Simulation summary

At the HISS level, V_O with added H near the a-Al2O3/a-SiO2 interface (2.1 Å from interface 1 on the amorphous Al2O3 side) (remark: one site in one model; shallow levels aren't counted; the passivant doesn't stay bonded at the defect; the defect moves or rebonds away from this site; includes a wider rearrangement of the stack; its depth differs with its charge) shows a q(E_F = E_VBM), a-Al2O3 of 3 e and a stable defect charge for the Fermi level at the bottom of the conduction band of amorphous Al2O3 of -1 e. At the ωB97M-V//ωB97X-D3(BJ) level, the homogeneous gas-phase protolytic reaction between SiH3N(CH3)2 and H2O2 producing SiH3OOH and HN(CH3)2 shows a transmission coefficient κ (Eckart tunneling, highest TS, 100 °C) of 1.9, a transmission coefficient κ (Eckart tunneling, highest TS, 200 °C) of 1.5, a transmission coefficient κ (Eckart tunneling, highest TS, 300 °C) of 1.3 and a transmission coefficient κ (Eckart tunneling, highest TS, 400 °C) of 1.2. According to B2GP-PLYP-D3(BJ)//ωB97X-D3(BJ), the gas-phase dissociative electron attachment e⁻ + MnCp(CO)2(N2) → MnCp(CO)(N2)⁻ + CO (remark: not checked against measurements; the double hybrid and the other functionals disagree) has a minimum energy thermochemically required for the reaction at 0 K of 2.59 eV. At the ωB97M-V/SMD//B3LYP-D4 with no outer waters level, the aqueous conversion of [Ti(SO4)(H2O)5]⁺ (octahedral, doublet, ligand bound by 1 sulfuryl O) to [Ti(HSO4)(OH)(H2O)4]⁺ (octahedral, doublet, ligand bound by 1 sulfuryl O, protonated at sulfuryl O) (balanced by liquid water; ligand, in any protonation state: sulfate) (remark: not checked against measurements) shows a standard free energy change ΔG° at 25 °C of 14.6 kJ mol⁻¹. At the DD-PBE0 on HSE06 geometries level, Ca on Hf's site next to Sn on Hf's site in monoclinic HfO2 (P21/c) (charge -1, spin 1/2, about C1 symmetry, nucleus: O with 1 O at 2.16 Å and 3 Hf at 2.16 to 2.18 Å, 2.16 Å from the atom with the most spin) (remark: this charge is never the stable one) shows an isotropic ¹⁷O HFCC of -66.9 MHz, a uniaxial hyperfine constant b of the oxygen-17 nucleus (A∥ = a + 2b) of -79.2 MHz, a ¹⁷O C_Q of -7.57 MHz and a spin density integrated over the atom's Voronoi cell of 0.485 electrons. According to RPBE, the TaC(100)-supported Zn_3 cluster (bare support) (most stable structure located, not reacted with the substrate) (remark: the same calculation in r2SCAN+rVV10 missed its lab check) has an energy released per atom when isolated adatoms aggregate into the cluster (positive if exothermic) of 0.21 eV, a single-atom removal energy, referenced to an isolated adatom on the surface of 0.29 eV, a formation energy per atom relative to the bulk metal of 0.43 eV and an E_b/n relative to isolated gas-phase atoms (positive = bound) of 0.31 eV. At the rev-vdW-DF2 level, the splitting of surface-bound Al(CH3)2Cl into surface-bound Al(CH3)2 and Cl on the Al/Ni-terminated (110) face of NiAl already carrying 8.5 CO adsorbates per square nanometer (surface cell area 0.94 nm²) (remark: the saddle has no imaginary mode on a rigid slab) shows a d_TS(Al-Cl), breaking bond of 3.26 angstrom, a net Bader charge of the adsorbate at the transition state of 0.13 e and a zero-point energy correction to the forward activation energy of -0.01 eV. According to rev-vdW-DF2, the reaction Hf(NH2)Cp2Cl2* → Hf(HCl)Cp2(NH)Cl* on Hf/N-terminated HfN(100) (remark: this method missed its lab check; an adsorbate's ring lies on the surface, and has nearly left its metal; the path's real top is probably higher; only an estimate, as no saddle converged) has an activation energy from the adsorbed reactant of 2.59 eV. According to DFT (r2SCAN), a N–Mg defect pair (N_O–Mg_Zr) in monoclinic O2Zr (P21/c, No. 14) (charge 0, at a 3-fold site of O, C1 symmetry, local vibrational mode: the only one, mainly a stretch of O-N) has a kinetic energy distribution (KED) fraction for the N atom in the defect of 0.56 and a normalized kinetic energy distribution (KED) weight in the mode for a neighboring O atom 1.38 Å away from the defect's N of 0.44. At the r2SCAN ΔSCF level, a Cl–Al defect pair (Cl_C–Al_Si) in 4H-CSi (4H polytype, charge 0, on the Si site with 4 C at 1.89 to 1.90 Å and the C site with 4 Si at 1.88 to 1.90 Å, atom: Cl with 3 Si at 2.23 to 2.60 Å and 1 Al at 2.28 Å, part of the defect) (remark: such values missed their lab check, which had only other elements) shows a Cl 2p XPS chemical shift vs. Cl on the C site (q = +3) of -1.62 eV, an initial-state Cl 2p binding-energy shift with respect to the Cl_C defect with charge +3 of -1.75 eV and a final-state screening term in ΔE_B(Cl 2p) relative to Cl_C(q = +3) of 0.13 eV. According to ωB97M-V/SMD//B3LYP-D4 with no outer waters, the aqueous conversion of [Ge(C4H4O5)(OH)3]⁻ (trigonal bipyramidal, singlet, ligand bound by 1 alcohol O and 1 carboxyl O, protonated at carboxyl O) to [Ge(C4H3O5)(OH)2(H2O)]⁻ (octahedral, singlet, ligand bound by 1 alcohol O and 2 carboxyl O) (balanced by liquid water; ligand, in any protonation state: L-malate) (remark: not checked against measurements) has a standard free energy change ΔG° at 25 °C of 9.3 kJ mol⁻¹. At the hybrid DFT (HSE06) level, Al on C's site next to B on C's site in C (Fd-3m) (charge -1, spin 1/2, about C3v symmetry, nucleus: C with 3 C at 1.50 to 1.51 Å and 1 Al at 1.78 Å, 2.98 Å from the atom with the most spin, mean of 3 alike) shows an A_iso(¹³C) of 9.73 MHz, a dipolar ¹³C hyperfine coupling constant T (A∥ = a_iso + 2T) of 3.10 MHz, a spin density integrated over the atom's Voronoi cell of 0.021 electrons, a PAW-sphere s spin population of the atom of 0.002 electrons and a l = 1 component of the spin population in the atom's PAW sphere of 0.013 electrons. At the r2SCAN+rVV10 level, the band of the Si-N stretch of NH2 bonded to Si (mixed with the motion of the slab's own bonds; 6 modes per cell) at the reacting site before the step N-MoF5* + N2H4 → N-MoF4(NHNH2)* + HF (earlier: MoF6 binds at N-H and loses F as HF; one surface proton had also moved) on β-Si3N4(0001) with 6.0 NH2 and 6.0 NH per nm² (1.5 nm² cell) (remark: such values missed their lab check in r2SCAN+rVV10; less sure, as it couples to atoms that were held) shows an intensity-weighted band center in the harmonic approximation of 870 cm^-1 and a harmonic frequency of the deuterated isotopologue (D replacing H) of 826 cm^-1. At the DFT (r2SCAN) level, Hf on In's site near the interface of amorphous HfO2 on amorphous In2O3 (1.2 Å into the amorphous In2O3 from interface 1, at a site bonded to 5 O) (remark: one site in one model; shallow levels aren't counted) shows a thermodynamically stable charge state for all Fermi levels in the gap of amorphous In2O3 of 1 e. At the DLPNO-CCSD(T)/CBS//B3LYP-D4 plus ωB97M-V/SMD solvation level, the aqueous reaction H2O2 + Sn(OH)(CH3)2(OSn(OH)2(CH3)) → Sn(OH)(CH3)2(OOH) + Sn(OH)3(CH3) (undissociated molecules at 1 mol/L in pure water, no explicit solvent) (remark: checked against only a few measurements) shows a Δ_rG(25 °C) of 4.2 kJ mol⁻¹. At the DFT (r2SCAN) level, an O atom (bonded to 3 Ga; 3.25 Å from the defect) at interstitial H (charge -1; as a hydroxyl; nearest metals Ga at 2.5 Å, Ga at 2.8 Å, Ga at 2.8 Å, Ga at 2.8 Å and Zn at 3.2 Å) in a-GaZnO (Ga:Zn = 5:1) (remark: not checked against measurements; a learned potential made the glass; metals trap two of the electrons; without the cell's charged background, about 0.2 eV higher per unit of positive charge; with the core hole its sign may differ) shows an initial-state O 1s core-level binding energy shift relative to the O average in the defect-free film of -0.34 eV and an initial-state contribution to the O 1s binding energy shift, referenced to the same atom with no defect present of -0.03 eV. At the r2SCAN+rVV10 level, the reaction Al-O + H2 → Al-H + H-O of one molecule with one Al-O bond in LaAlO3 (amorphous) (FS, typical bond of 1.76 Å, Al bonded to 4 O, leaving O to 2 Al and 1 La at 113° and 125° to it) (remark: a learned potential made the glass; other bonds change too; the attacked bond doesn't fully break) shows a r(Al_attacked–O_leaving) of 1.87 angstrom, an Al–H attack distance (target atom to the attacking atom of the molecule) of 1.88 angstrom, an interatomic distance between the reacting molecule's attacking H and the migrating H of 2.22 angstrom and an O(leaving)–H(transferred) distance of 1.02 angstrom. According to rev-vdW-DF2, an ordered monolayer of the thiol C6H6S (R-SH → RS* + H*, R = phenyl, H* on a surface anion) on bare ZnO(10-10) in the wurtzite structure (2.39 molecules per square nanometre, with 2 in the computational cell) (remark: this kind of calculation missed its lab check) has a monolayer thickness (top atom of the uncoated surface to top atom of the molecules, excluding H) of 3.5 angstrom. At the DFT (r2SCAN) level, a Zn atom (bonded to 5 O at 1.95 to 2.16 Å) in amorphous oxide with a metal composition of In:Ga:Zn = 2:1:3 (no defects, quench #4) (remark: such values missed their lab check; a learned potential made the glass) shows a zinc-67 quadrupolar coupling C_Q of 10.0 MHz and an EFG asymmetry parameter η of 0.10. According to a mean-field microkinetic model on rev-vdW-DF2 (worse than guessing on published processes), thermal ALD of ScSi on Sc/Si-terminated ScSi(010) (axes c < a < b) from ScCp3, then SiCl4, then H2 (doses: 10 Pa for 2 s then 100 Pa for 10 s then 100 Pa for 10 s, with 5 s purges) (remark: this model missed its lab check; the model has no silicide that is richer in Si; the precursor already loosens a ligand as it lands; the model has no sink for the precursor's carbon, so any that stays limits growth; some by-products' volatility is assumed; saturation is unsure, as dense layers rebuild the surface; no growth of ScSi, with solid C favoured; that may be false, as this functional puts deposition too far uphill) has a net areal density of Sc atoms added per cycle at 300 °C of 0.00 atoms/nm². According to PBEsol ΔSCF on r2SCAN+rVV10 geometries, a C atom (bonded to 3 H and C; one of 3 alike) of intact adsorbed Al(OEt)3 on hydroxylated α-cristobalite SiO2(101) (single silanols, 4.9 OH/nm²) (surface coverage 0.61 nm⁻²) (remark: its lab check passed, but had no case like this) has a C 1s binding energy (referenced to the vacuum level of the adsorbate-free surface, calibrated to one measured line) of 290.06 eV. According to ωB97M-V/SMD//B3LYP-D4, the third transition state in the aqueous cleavage of the Si-O bond of Si(CH3)(OH)2-OSiH3 (a cluster model of a low-k organosilicate) by HF (4 further explicit waters, etchant at 1 mol/L, associative path; at this point: Si-O breaks) has a Wiberg bond index (WBI) for the Si-O bond to the departing group of 0.17, a net atomic charge of the silicon centre from intrinsic atomic orbitals of 1.86 e and an IAO atomic charge on the departing O atom of -0.88 e. At the transition-state theory on RPBE//r2SCAN+rVV10 level, the reaction Si3H8(g) → Si2H5* + SiH3* (dissociative adsorption) at two neighbouring top atoms (bare Si and bare Si) on H-terminated Si(111) except at the reaction site (1.15 nm² surface cell) (remark: r2SCAN+rVV10 missed its lab check on barriers; a lower path may exist) shows a log10 r (r in s⁻¹ per free site), from the gas phase at 1 Torr and 400 °C of -5.8, a log10 r (r in s⁻¹ per free site), from the gas phase at 1 Torr and 600 °C of -4.1, a log10 r (r in s⁻¹ per free site), from the gas phase at 1 Torr and 800 °C of -3.1 and a log10 r (r in s⁻¹ per free site), from the gas phase at 1 Torr and 1000 °C of -2.3. According to rev-vdW-DF2, H2* → 2 H* over amidinate-covered Rh(111) at a Me-amd density of 2.5 nm⁻² (1.57 nm² cell, Me-amd: N,N'-dimethylacetamidinate) (remark: this method missed its lab check on clean surfaces' barriers; the clean surface's cell may differ in width) has a ΔΔE_TS (covered − clean, each vs. gas phase) of 0.10 eV.